a-WO₃ surface (4.1 OH nm⁻²) representing the native oxide of tungsten, reaction Ru(tmm)(CO)3 → Ru(tmm)(CO)2* + CO (Ru(tmm)(CO)3 = tricarbonyl(trimethylenemethane)ruthenium) at a full inhibitor layer of butylphosphonic acid (bound by BuPO3H2 + OH* → PC4H10O3* + H2O; 1.4 per nm²), less one molecule per cell,, 1.46 nm² cell, gas at 10 Pa by transition-state theory on HSE06-D3(BJ)//r²SCAN+rVV10 (remark: not checked against measurements; an unconfirmed saddle; one patch of a glass that a learned potential made; with estimated vibrations) → log10 of the net rate per site in s⁻¹, ignoring competing reactions (150 °C) -11.0, log10 of the net rate per site in s⁻¹, ignoring competing reactions (250 °C) -9.1, log10 of the net rate per site in s⁻¹, ignoring competing reactions (350 °C) -7.7
bare Mo(110) slab, reaction [C2H5O]* + HfCl4 → Cl* + [C2H5O]HfCl3 at a full inhibitor layer of ethanol (bound by EtOH → C2H5O* + ½ H2; 5.9 per nm²), 1.54 nm² cell, gas at 10 Pa by transition-state theory on r²SCAN+rVV10 (remark: not checked against measurements; from a constrained structure, not a true saddle; the top may be a constrained point on the way into the layer; with estimated vibrations) → Arrhenius activation energy of the reaction from the adsorbed state (250 °C) 0.82 eV, log10 of the prefactor of the reaction from the adsorbed state in s⁻¹ (250 °C) 12.5, log10 of the rate constant of the reaction from the adsorbed state in s⁻¹ (250 °C) 4.5, log10 of the reverse rate constant in s⁻¹ (250 °C) -4.0, log10 of the reaction probability per collision (250 °C) -9.1
α-cristobalite SiO₂(101) with a single-silanol density of 4.9 nm⁻², band of the antisymmetric N-C stretch of CH3 bonded to N (mixed with the rock of CH3 bonded to N; bend of OH bonded to Si; the lower in wavenumber of 2 such; one mode per cell) at the reacting site after the step O-H* + HfCp(NMe2)3 → O-Hf(C5H5)(NMe2)2* + HNMe2, 1.6 nm² cell by DFT (PBEsol) (remark: the product may have lower forms) → mean length of the stretching bonds 1.463 Å
bare Ru(0001) slab, reaction Hf(NMe2)4 → Hf(NMe2)3* + NMe2* (Hf(NMe2)4 = tetrakis(dimethylamido)hafnium) at a full inhibitor layer of thiophene (bound by thiophene → C4H4S*; 2.5 per nm²), 1.57 nm² cell by optB88-vdW//r²SCAN+rVV10 (remark: not checked against measurements) → reaction energy (from the separated reactants to the adsorbed products) -0.23 eV
H loss from cyclo[CH₂CH₂CH₂CH₂CH]* to the surface, giving cyclo[CH₂CH₂CH₂CHCH]* + H*, on Rh(211) by harmonic transition-state theory on rev-vdW-DF2 (remark: this method missed its lab check on barriers) → log10 of the forward rate constant in s⁻¹ (200 °C) 13.0, log10 of the forward rate constant in s⁻¹ (300 °C) 13.1, log10 of the forward rate constant in s⁻¹ (400 °C) 13.1, log10 of the backward rate constant in s⁻¹ (300 °C, per site at unit coverages) 7.5
gas-phase reaction Li(NEtMe) → LiH + MeN=CHMe by r²SCAN-D4//PBE0-D3(BJ) (remark: not checked against measurements) → reaction enthalpy at 298 K 137.0 kJ/mol
the Σ19 (532)[-111] symmetric tilt grain boundary in fcc Ir by r2SCAN meta-GGA (remark: not checked against measurements) → work of separation 4.61 J/m²
breaking of the Ge-O bond in a cluster model of SiGe oxide, Ge(OH)₂F-OSiH₃, on reaction with H₃PO₄ in the aqueous phase, 3 further explicit waters, etchant at 1 mol/L, associative path by PBE0-D3(BJ)/SMD//B3LYP-D4 (remark: this method missed its lab check) → Gibbs energy of the reactant complex relative to the separated reactants (25 °C) 8.4 kJ/mol, Gibbs energy of the first transition state relative to the separated reactants (Ge-O forms, 25 °C) 20.6 kJ/mol, Gibbs energy of the first intermediate relative to the separated reactants (adduct, 25 °C) -4.9 kJ/mol, Gibbs energy of the second transition state relative to the separated reactants (H transfer, 25 °C) 14.7 kJ/mol, Gibbs energy of the second intermediate relative to the separated reactants (adduct, 25 °C) 16.2 kJ/mol, Gibbs energy of the third transition state relative to the separated reactants (Ge-O breaks, 25 °C) 40.9 kJ/mol
isolated Ru atom dissolved in a-SiOC (9% C, no H), charge -1, Fermi level at mid-gap, mean over cells' lowest sites by DD-PBE0 on r²SCAN geometries (remark: not checked against measurements; the glass is a bond-switching model) → solution energy (against a free Ru atom) -0.40 eV
a free-standing (10-10) film of 6 cation layers cut from wurtzite (P63mc) GaN, at -2% biaxial strain, bare by r²SCAN+rVV10 (remark: this method missed its lab check) → change from the bulk in the spacing between cation layers 1 and 2 (counted from the surface, mean of both faces) -2.4 %, change from the bulk in the spacing between cation layers 2 and 3 (counted from the surface, mean of both faces) -0.5 %, change from the bulk in the spacing between cation layers 3 and 4 (counted from the surface, mean of both faces) -0.3 %
single Ti atom on suspended h-BN monolayer with a tetravacancy centred on one N whose 6 edge atoms are each terminated by one H by r²SCAN+rVV10 (remark: not checked against measurements) → barrier to pass through the sheet from where it lands 1.06 eV
one Pb adatom on free-standing graphene with a H-saturated four-atom hole (one C and its three neighbours removed), one H per each of 6 edge atoms by rev-vdW-DF2 on r²SCAN+rVV10 geometries (remark: the same calculation in r2SCAN+rVV10 missed its lab check) → binding energy (at its deepest site, against the free atom, positive if bound) 1.53 eV, energy relative to the free atom (at the transition state for passing through) 0.04 eV, energy relative to an adatom on the pristine sheet (at its deepest site) -1.06 eV, energy relative to an adatom on the pristine sheet (at the transition state for passing through) 0.51 eV
outward diffusion of H at the Al-terminated Al3Ta(110) surface, 1.4 H atoms/nm², from its most stable site up to 2.15 Å deep to that on the surface, no tunneling by r²SCAN+rVV10 + harmonic transition-state theory on rescaled rev-vdW-DF2 geometries and vibrations (remark: not checked against measurements) → log10 of the rate constant in s⁻¹ (200 °C) 9.5, log10 of the rate constant in s⁻¹ (300 °C) 10.1, log10 of the rate constant in s⁻¹ (400 °C) 10.6
pristine am-InGaZnO₄ surface, surface O atom (bonded to Ga, Zn and In, and to Zr of the adsorbate; 1.7 Å below the adsorbate-free surface's top heavy atom) beside intact adsorbed Zr(NMe2)4, coverage 0.86 per nm² by PBEsol ΔSCF on r²SCAN+rVV10 geometries (remark: its lab check passed, but had no case like this; one small patch, and a learned potential made the glass; partly dissociated, with a bond stretched by over 18%) → core-level O 1s binding energy (from the vacuum level of the adsorbate-free surface, calibrated to one measured line) 535.99 eV, core-level O 1s binding-energy shift (relative to the substrate's own line) -0.10 eV
α-aluminum(III) oxide, native Al interstitial (Alᵢ), charge 0, spin 1/2, about C3 symmetry, nucleus: Al with 3 O at 1.80 Å and 1 Al at 2.24 Å, part of the defect, 2.42 Å from the atom with the most spin by PBEsol on HSE06 geometries (remark: the state is in doubt) → quadrupole coupling eQVzz/h of ²⁷Al -21.6 MHz, net spin on the atom (in its Voronoi cell) 0.294 electrons
gas-phase formation of Sc(SiH₃)Br₂ and SiH₃Br from ScBr₃ and Si₂H₆ by silylation by transition-state theory with Eckart tunneling on PW6B95-D3(BJ)//ωB97X-D3(BJ) (remark: not checked against measurements) → log10 of the rate constant in cm³ molecule⁻¹ s⁻¹ (100 °C, high-pressure limit) -27.7, log10 of the rate constant in cm³ molecule⁻¹ s⁻¹ (200 °C, high-pressure limit) -24.2, log10 of the rate constant in cm³ molecule⁻¹ s⁻¹ (300 °C, high-pressure limit) -22.3, log10 of the rate constant in cm³ molecule⁻¹ s⁻¹ (400 °C, high-pressure limit) -21.1
a-Ta₂O₅ slab with 4.7 surface OH per nm², reaction C4H9S* + H2O → BuSH + OH* at a full inhibitor layer of butanethiol (bound by BuSH + OH* → C4H9S* + H2O; 3.1 per nm²), 1.27 nm² cell, gas at 10 Pa by transition-state theory on rev-vdW-DF2//r²SCAN+rVV10 (remark: r2SCAN+rVV10 missed its lab check on layers' densities and losses; one patch of a glass that a learned potential made; the slab has a lower form) → log10 of the net rate per site in s⁻¹, ignoring competing reactions (150 °C) 3.9, log10 of the net rate per site in s⁻¹, ignoring competing reactions (250 °C) 3.3, log10 of the net rate per site in s⁻¹, ignoring competing reactions (350 °C) 2.9, log10 of the net rate per site in s⁻¹, ignoring competing reactions (450 °C) 2.7
Sn-doped polar orthorhombic Hf₀.₅Zr₀.₅O₂ (Pca2₁) with Sn on 6.25% of cation sites, stress-free, one quasi-random Hf15Zr15Sn2O64 cell, single domain, axis 1 the long one and 3 along the polarization as counted from fluorite by DFT-LDA (remark: not checked against measurements) → elastic constant C44 91 GPa, elastic constant C55 92 GPa, elastic constant C66 134 GPa
product complex of the gas-phase ligand exchange Ti(CH3CH(CH3)O)4 + AlH3 → TiH(CH3CH(CH3)O)3 + AlH2(CH3CH(CH3)O), singlet by PW6B95-D3(BJ)//ωB97X-D3(BJ) (remark: not checked against measurements) → enthalpy at 298 K relative to the separated reactants -171.1 kJ/mol
isolated system of one neutral nitrogen atom and one neutral krypton atom, lowest electronic state found, the interaction energy over the bare nuclei's repulsion by scalar-relativistic r²SCAN (remark: not checked against measurements) → screening function (0.4 Å apart) 0.113, screening function (0.45 Å apart) 0.0921, screening function (0.5 Å apart) 0.0759, screening function (0.6 Å apart) 0.0536, screening function (0.7 Å apart) 0.0386, screening function (0.8 Å apart) 0.0271
4H-SiC (space group P63mc), S on Si's site, on the quasi-cubic site of Si, net spin 1 μB at charge +1 and 0 μB at charge 0 by r2SCAN meta-GGA (remark: the same atoms are lower as another defect; this method missed its lab check) → transition level above valence band (+1/0) 1.85 eV, transition level below conduction band (+1/0) 0.76 eV; vs experimental value: SiC (4H, P63mc): defect level below the conduction band 410 meV (for S, donor, deeper level, assigned to cubic site, Hall effect), defect level below the conduction band 410 meV (for S, donor, cubic site (assignment uncertain), Hall effect)
O vacancy with 2 Al in place of Zr and Hf beside it near the interface of orthorhombic Hf0.5Zr0.5O2(100) on amorphous SiO2, 0.7 Å into the orthorhombic Hf0.5Zr0.5O2 from interface 1 by r2SCAN meta-GGA (remark: one site in one model; one charge is only metastable; the same calculation in HSE06 missed its lab check) → transition level above valence band of orthorhombic Hf0.5Zr0.5O2 (0/-1) 5.08 eV
ionizing collision of an electron with a free SbHCl₂ molecule producing SbHCl + Cl⁺ + 2e by CCSD(T)//ωB97X-D3(BJ) (remark: not checked against measurements) → thermochemical threshold energy at 0 K 16.17 eV
equilibrium [CrCl₃(H₂O)₃](aq) + Cl⁻(aq) ⇌ [CrCl₄(H₂O)₂]⁻(aq) + H₂O by r²SCAN-D4/SMD//B3LYP-D4 with no outer waters (remark: the same calculation in ωB97M-V/SMD missed its lab check; the method's mean absolute error on like measurements is 8.8 log units) → log10 of the binding constant at 25 °C 3.8